DFT results

When Mn3Pt (space group P63/mmc) is calculated with MACE-MPA-0 (machine-learned potential), the energy of formation is -0.2 eV per atom.

When Mn2Fe3Co3 (space group R-3m, #166) is calculated with PET-OMat-S (machine-learned potential), the elastic constant C44 is 95.72 GPa, the Poisson's ratio (Hill average) is 0.137, the longitudinal speed of sound in a polycrystal is 5.368 km/s, the transverse speed of sound in a polycrystal is 3.480 km/s and the elastic Debye temperature is 521.3 K.

When Ta3Fe2Cu (space group P4/mmm, #123) is calculated with MS-PBEl, the density of states within about 0.2 eV of the Fermi level is 0.709 states/eV per atom, the spin polarisation near the Fermi level is 45.53 % and the largest spin moment on one atom is 1.353 μB.

We ran r2SCAN on Ir3PtCu2Al10 (space group Amm2, #38) and found that its energy of formation is -0.6 eV per atom.